With harmonic transition-state theory on RPBE//rev-vdW-DF2, we obtain for the Al(CH3)ClI* fragmentation step giving AlClI* + CH3* on an Al3Sc(111) slab with an Al/Sc mixed termination a log10 of the forward rate constant in s⁻¹ (200 °C) of 1.4, a log10 of the forward rate constant in s⁻¹ (300 °C) of 3.3, a log10 of the forward rate constant in s⁻¹ (400 °C) of 4.6, a log10 of the backward rate constant in s⁻¹ (300 °C, per site at unit coverages) of 7.4 and a log10 of the reaction probability per collision from the gas (300 °C) of -5.2.
With harmonic transition-state theory on RPBE//rev-vdW-DF2, we obtain for the reaction Si3H8* + Cl* → SiH3SiH2SiH2* + HCl* on Si-terminated NiSi2(111) a log10 of the forward rate constant in s⁻¹ (200 °C, per site at unit coverages) of -3.5, a log10 of the forward rate constant in s⁻¹ (300 °C, per site at unit coverages) of -0.7, a log10 of the forward rate constant in s⁻¹ (400 °C, per site at unit coverages) of 1.3 and a log10 of the backward rate constant in s⁻¹ (300 °C, per site at unit coverages) of 3.6.
With harmonic transition-state theory on optB88-vdW//rev-vdW-DF2, we obtain for the reaction HCOOH* → COOH* + H* on Mo(110) precovered with 10.7 F per nm² (1.12 nm² cell) (remark: the same calculation in rev-vdW-DF2 missed its lab check on clean surfaces' barriers; the layer rearranges into a higher form than its reference, and a lower one may exist; the layer has a lower arrangement that the search missed; the barrier may be too high, as the path starts above the reactants' lowest state) a log10 of the forward rate constant in s⁻¹ (200 °C) of 8.5, a log10 of the forward rate constant in s⁻¹ (300 °C) of 9.3, a log10 of the forward rate constant in s⁻¹ (400 °C) of 9.8 and a log10 of the backward rate constant in s⁻¹ (300 °C, per site at unit coverages) of 3.6.
Calculations on the reaction CoCp(CO)* → Co(Cp)* + CO* on Co/Si-terminated CoSi(100) with harmonic transition-state theory on rev-vdW-DF2 (remark: this method missed its lab check on barriers) yield a log10 of the forward rate constant in s⁻¹ (200 °C) of 10.7, a log10 of the forward rate constant in s⁻¹ (300 °C) of 11.0, a log10 of the forward rate constant in s⁻¹ (400 °C) of 11.3 and a log10 of the backward rate constant in s⁻¹ (300 °C, per site at unit coverages) of 4.9.